{"formula": "V3Mn4Ga", "sg": "Pmmm, No. 47", "xc": "DFT (r2SCAN)", "remark": "doubtful", "lowest optical-branch frequency at the BZ center (negative for an imaginary mode) [cm⁻¹]": 99.47}
{"formula": "Ta2RuGe2", "sg": "P4/mbm, No. 127", "xc": "DFT-PBEsol", "lowest optical-branch frequency at the BZ center (negative for an imaginary mode) [cm⁻¹]": 63.15}
{"formula": "FePt3Ni2", "sg": "Cmmm, No. 65", "xc": "EAM (force field)", "lowest optical-branch frequency at the BZ center (negative for an imaginary mode) [cm⁻¹]": 98.12}
{"formula": "KAg3HfTe4", "sg": "P-43m, No. 215", "xc": "DFT (r2SCAN)", "lowest optical-branch frequency at the BZ center (negative for an imaginary mode) [cm⁻¹]": 32.10}
{"formula": "SrY2F8", "sg": "P4/mmm, No. 123", "xc": "vdW-DF-C09", "lowest optical-branch frequency at the BZ center (negative for an imaginary mode) [cm⁻¹]": 60.15}
{"formula": "Cd7S3Te4", "sg": "R3m, No. 160", "xc": "SevenNet-0 (machine-learned potential)", "lowest optical-branch frequency at the BZ center (negative for an imaginary mode) [cm⁻¹]": 15.82}
{"formula": "PbH3Br", "sg": "Cmc21, No. 36", "xc": "rVV10", "lowest optical-branch frequency at the BZ center (negative for an imaginary mode) [cm⁻¹]": 23.55}
{"formula": "CaPt2AlGa", "sg": "P4/nmm", "xc": "DFT (r2SCAN)", "lowest optical-branch frequency at the BZ center (negative for an imaginary mode) [cm⁻¹]": 53.32}
{"formula": "Cu3In2Sb", "sg": "Amm2", "xc": "SevenNet-0 (machine-learned potential)", "lowest optical-branch frequency at the BZ center (negative for an imaginary mode) [cm⁻¹]": -37.91}
{"formula": "CsRbMg2Bi2", "sg": "P4mm", "xc": "DFT-PBEsol", "lowest optical-branch frequency at the BZ center (negative for an imaginary mode) [cm⁻¹]": 49.73}
{"formula": "Cd2WMoN4", "sg": "P-6m2", "xc": "SevenNet-0 (machine-learned potential)", "remark": "doubtful: it relaxed to a cell whose proportions differ from the given one's by over 8%", "lowest optical-branch frequency at the BZ center (negative for an imaginary mode) [cm⁻¹]": -44.57}
{"formula": "ordered Cd0.25Hg0.25Zn0.5S", "sg": "I-42m, No. 121", "xc": "MACE-MPA-0 (machine-learned potential)", "lowest optical-branch frequency at the BZ center (negative for an imaginary mode) [cm⁻¹]": 50.99}
{"formula": "Zr5Zn2Al", "sg": "I4/mmm", "xc": "DFT-PBEsol", "lowest optical-branch frequency at the BZ center (negative for an imaginary mode) [cm⁻¹]": 108.4}
{"formula": "Cr3Al4", "sg": "I4/mmm", "xc": "PET-OMat-S (machine-learned potential)", "lowest optical-branch frequency at the BZ center (negative for an imaginary mode) [cm⁻¹]": 145.7}
{"formula": "NbPd", "sg": "P4/mmm, No. 123", "xc": "DFT-PBEsol", "lowest optical-branch frequency at the BZ center (negative for an imaginary mode) [cm⁻¹]": 146.9}
{"formula": "InPS2Se2", "sg": "P1", "xc": "rev-vdW-DF2", "lowest optical-branch frequency at the BZ center (negative for an imaginary mode) [cm⁻¹]": 63.86}
{"formula": "CaInAsS", "sg": "R3m, No. 160", "xc": "DFT-PBEsol", "lowest optical-branch frequency at the BZ center (negative for an imaginary mode) [cm⁻¹]": 40.96}
{"formula": "UCuP2", "sg": "P4/nmm, No. 129", "xc": "SevenNet-0 (machine-learned potential)", "lowest optical-branch frequency at the BZ center (negative for an imaginary mode) [cm⁻¹]": 49.98}
{"formula": "AsGaO2S", "sg": "P4mm", "xc": "DFT (r2SCAN)", "lowest optical-branch frequency at the BZ center (negative for an imaginary mode) [cm⁻¹]": -218.5}
{"formula": "KLiTeBr4Cl2", "sg": "C2, No. 5", "xc": "MACE-MPA-0+D3(BJ) (machine-learned potential)", "lowest optical-branch frequency at the BZ center (negative for an imaginary mode) [cm⁻¹]": 26.39}
{"formula": "Cd2Mg4Se3S3", "sg": "P1", "xc": "PET-OMAD-S (machine-learned potential)", "lowest optical-branch frequency at the BZ center (negative for an imaginary mode) [cm⁻¹]": 43.69}
{"formula": "Hf2ZrSiSe8", "sg": "P-42m, No. 111", "xc": "SevenNet-0 (machine-learned potential)", "lowest optical-branch frequency at the BZ center (negative for an imaginary mode) [cm⁻¹]": 31.73}
{"formula": "Ir7Fe2", "sg": "P-31m", "xc": "DFT-PBEsol", "remark": "not the ground state", "lowest optical-branch frequency at the BZ center (negative for an imaginary mode) [cm⁻¹]": 89.48}
{"formula": "Ta3PdNi2", "sg": "P4/mmm, No. 123", "xc": "DFT-PBEsol", "lowest optical-branch frequency at the BZ center (negative for an imaginary mode) [cm⁻¹]": 76.11}
{"formula": "Mg6SnO8", "sg": "Fm-3m, No. 225", "xc": "rigid-ion Morse (force field)", "lowest optical-branch frequency at the BZ center (negative for an imaginary mode) [cm⁻¹]": 136.6}
{"formula": "MgHgPb2As4", "sg": "I-4", "xc": "GAM", "lowest optical-branch frequency at the BZ center (negative for an imaginary mode) [cm⁻¹]": 34.41}
{"formula": "LaMo2SiGeC", "sg": "P4mm, No. 99", "xc": "PET-OMat-S (machine-learned potential)", "lowest optical-branch frequency at the BZ center (negative for an imaginary mode) [cm⁻¹]": 117.2}
{"formula": "CsSrH3", "sg": "Pm-3m, No. 221", "xc": "DFT-PBEsol", "lowest optical-branch frequency at the BZ center (negative for an imaginary mode) [cm⁻¹]": 64.85, "average high-frequency dielectric constant": 3.449, "direction-averaged n(0)": 1.857, "birefringence (ne − no)": 0.000}
{"formula": "Np", "sg": "P4/nmm", "case": "+2% biaxial strain in the (001) plane", "xc": "CHGNet 0.3.0 (machine-learned potential)", "remark": "doubtful: it relaxed to a cell whose proportions differ from the given one's by over 8%", "lowest optical-branch frequency at the BZ center (negative for an imaginary mode) [cm⁻¹]": 30.21}
{"formula": "Co3Ag7", "sg": "C2/m, No. 12", "xc": "MACE-MPA-0 (machine-learned potential)", "lowest optical-branch frequency at the BZ center (negative for an imaginary mode) [cm⁻¹]": 58.97}
{"formula": "Ag2ZrSe3", "sg": "Cmc21, No. 36", "xc": "MACE-MPA-0 (machine-learned potential)", "lowest optical-branch frequency at the BZ center (negative for an imaginary mode) [cm⁻¹]": 27.97}
{"formula": "C6H12N2S4", "sg": "P-1, No. 2", "case": "at 1 GPa", "xc": "MACE-MPA-0+D3(BJ) (machine-learned potential)", "remark": "doubtful: it relaxed to a cell whose proportions differ from the given one's by over 8%", "lowest optical-branch frequency at the BZ center (negative for an imaginary mode) [cm⁻¹]": 45.11}